delafossite CuAlO2 [R-3m] (+1.5% uniaxial strain along [11-20]) was studied in DFT (PBEsol), where its strain-induced change in total energy equals 1.699 meV/atom and its uniaxial normal stress (compression negative) equals 3.878 GPa.

Within DFT (PBEsol), zinc-blende CdS [F-43m] (+3.6% uniaxial strain along [111]) is found to have a strain-induced change in total energy of 6.665 meV/atom and a uniaxial normal stress (compression negative) of 2.630 GPa.

Within DFT (PBE), zinc-blende ZnS [#216] (under uniaxial strain of -0.75% in the [111] direction) is found to have a strain-induced change in total energy of 0.412 meV/atom and a uniaxial normal stress (compression negative) of -0.832 GPa.

anatase (titanium dioxide) ((110)-plane biaxial strain: +3%) was studied in DFT (PBEsol), where its strain-induced change in total energy equals 12.85 meV/atom and its average in-plane stress (tensile positive) equals 6.202 GPa.

boron nitride (BN) [#187] (-3% (0001) biaxial strain, out-of-plane dimension fixed) was studied in rev-vdW-DF2, where its strain-induced change in total energy equals 58.81 meV/atom and its average in-plane stress (tensile positive) equals -37.61 GPa.

KTaO3 [Pm-3m] (+2.4% biaxial strain in the (001) plane) was studied in r2SCAN meta-GGA, where its strain-induced change in total energy equals 21.10 meV/atom and its average in-plane stress (tensile positive) equals 10.77 GPa.

Within r2SCAN meta-GGA, potassium tetrabromoplatinate(II) (K2PtBr4) [#123] ((001)-plane biaxial strain: -1%) is found to have a strain-induced change in total energy of 0.769 meV/atom and an average in-plane stress (tensile positive) of -0.333 GPa.

ordered In0.5Al0.5P [#115] (uniaxial strain ∥ [110]: +1.6%, transverse dimensions constant) was studied in DFT (PBEsol), where its strain-induced change in total energy equals 2.004 meV/atom and its uniaxial normal stress (compression negative) equals 1.764 GPa.

alpha-aluminum hydride ((10-10)-plane biaxial strain: -1%) was studied in MACE-MPA-0 (machine-learned potential), where its strain-induced change in total energy equals 0.701 meV/atom and its average in-plane stress (tensile positive) equals -1.272 GPa.

4H-Ag [P63/mmc] (-4.5% biaxial strain in the (0001) plane, other dimensions held) was studied in EAM (force field), where its strain-induced change in total energy equals 62.79 meV/atom and its average in-plane stress (tensile positive) equals -14.80 GPa.

φ-AgIn2 [#140] ((001)-plane biaxial strain: +1%) was studied in r2SCAN meta-GGA (remark: doubtful), where its strain-induced change in total energy equals 1.785 meV/atom.

antifluorite magnesium stannide [#225] ((001)-plane biaxial strain: +3%) was studied in PET-MAD-S 1.6 (machine-learned potential), where its strain-induced change in total energy equals 12.70 meV/atom and its average in-plane stress (tensile positive) equals 2.519 GPa.

Li3Sb [Fm-3m] (+5.4% shear strain between [001] and [110]) was studied in CHGNet 0.3.0 (machine-learned potential), where its strain-induced change in total energy equals 2.468 meV/atom and its τ equals 0.892 GPa.

Ge5Si [#156] (+2.25% (11-20) biaxial strain, out-of-plane dimension fixed) was studied in GFN1-xTB (tight binding), where its strain-induced change in total energy equals 11.51 meV/atom and its average in-plane stress (tensile positive) equals 3.181 GPa.

Within PET-OMat-S (machine-learned potential), rock-salt strontium oxide ((001)-plane biaxial strain: -1%) is found to have a strain-induced change in total energy of 2.053 meV/atom and an average in-plane stress (tensile positive) of -1.914 GPa.

Within PET-OMat-S (machine-learned potential), InAl2PAs2 [#119] ((001)-plane biaxial strain: +1.5%) is found to have a strain-induced change in total energy of 3.122 meV/atom and an average in-plane stress (tensile positive) of 1.339 GPa.

RuB2-type osmium diboride (+2.4% (010) biaxial strain, out-of-plane dimension fixed) was studied in MACE-MPA-0 (machine-learned potential), where its strain-induced change in total energy equals 22.41 meV/atom and its average in-plane stress (tensile positive) equals 15.44 GPa.

K2NiF4-type strontium orthotitanate (under uniaxial strain of -1.5% in the [001] direction) was studied in DFT (PBEsol), where its strain-induced change in total energy equals 2.168 meV/atom and its uniaxial normal stress (compression negative) equals -3.312 GPa.

Within SevenNet-0+D3(BJ) (machine-learned potential), rock-salt NaCl [Fm-3m] (-1.5% biaxial strain in the (001) plane) is found to have a strain-induced change in total energy of 2.237 meV/atom and an average in-plane stress (tensile positive) of -1.147 GPa.

fcc Ir [Fm-3m] (-3% biaxial strain in the (001) plane) was studied in PET-OMat-S (machine-learned potential), where its strain-induced change in total energy equals 54.71 meV/atom and its average in-plane stress (tensile positive) equals -21.79 GPa.

Within DFT (PBE), 2H-silicon carbide ((10-10)-plane biaxial strain: -1%) is found to have a strain-induced change in total energy of 4.067 meV/atom and an average in-plane stress (tensile positive) of -5.574 GPa.

Within DFT (PBEsol), HfSiC2 [#115] (uniaxial strain ∥ [100]: -3%, transverse dimensions constant) is found to have a strain-induced change in total energy of 12.73 meV/atom and a uniaxial normal stress (compression negative) of -10.79 GPa.

HfPtSi [#216] (+2.4% (001) biaxial strain, out-of-plane dimension fixed) was studied in PET-OMat-S (machine-learned potential), where its strain-induced change in total energy equals 23.05 meV/atom and its average in-plane stress (tensile positive) equals 7.531 GPa.

Within DFT (PBEsol), cubic strontium chloride (+1% (110) biaxial strain, out-of-plane dimension fixed) is found to have a strain-induced change in total energy of 1.114 meV/atom and an average in-plane stress (tensile positive) of 0.814 GPa.